the gas-phase reaction CoCl2(py) → CoCl2 + pyridine, py: pyridine / ωB97M(2)//PBE0-D3(BJ) (remark: this method missed its lab check) / DH_298 (bond dissociation enthalpy): 125.0 kJ/mol
the gas-phase reaction Zr(vinyl)4 → Zr(vinyl)3 + vinyl / ωB97M(2)//PBE0-D3(BJ) (remark: not checked against measurements) / DH_298 (bond dissociation enthalpy): 312.1 kJ/mol